Calculated properties

Formula; Space group; System; Theory; Result; observed
CrPtZnO3; P-1; -; r2SCAN+U; volume 11.1 Å³/atom; -
Sr5P2O2; Ima2; -; DFT-r2SCAN; "density 3.78 g/cc; ΔE vs. competing phases 36 meV per atom; atomization energy per atom 4.39 eV atom⁻¹"; -
Co3Pd4; I4/mmm; -; DFT-r2SCAN; "rigidity modulus 54 GPa; tensile modulus 149 GPa"; -
LaHfO6As; P-1; -; r2SCAN+rVV10; volume 12.6 Å³/atom; -
ordered ZnSb0.5As0.5; P2_12_12_1; (001) surface plane; r2SCAN+rVV10; surface energy per unit area 0.57 J m-2; -
SnV3; Pm-3n; (211) surface plane; DFT-r2SCAN; surface energy per unit area 1.95 J m-2; -
In3ScS6; I-4m2; -; r2SCAN+rVV10; E_f -1.12 eV atom⁻¹; -
PbK4O4; P-1; (10-1) surface plane; DFT-r2SCAN; surface energy per unit area 0.37 J m-2; -
CaH2; Fm-3m; -; DFT-r2SCAN; "density 1.76 g/cc; atomization energy per atom 2.90 eV atom⁻¹"; CaH2 (Pnma): density = 1.902 g/cm³ (298 K), cohesive energy = 2.75 eV per atom
ScMgN; P4/nmm; -; DFT-r2SCAN; volume 15.1 Å³/atom; -
MoZn2SrN4; Pnma; -; DFT-r2SCAN; magnetic moment 0.00 μB/atom; -
Os2MgO6; C2/m; -; DFT-r2SCAN; volume 10.6 Å³/atom; -
Ni3Sr4O9; P321; -; r2SCAN+U; "density 5.55 g/cc; ΔE vs. competing phases -5 meV per atom"; -
Ag4Rb3F12; Im-3m; (310) surface plane; DFT-r2SCAN; surface energy per unit area 0.42 J m-2; -
Ir5Ta2Si; I4/mmm; -; DFT-r2SCAN; "density 18.70 g/cc; ΔE vs. competing phases 110 meV per atom; atomization energy per atom 7.70 eV atom⁻¹; total DOS at the Fermi energy 0.49 per eV per atom"; -
GaGeSb; Imm2; -; r2SCAN+rVV10; computed band gap 0.18 eV; -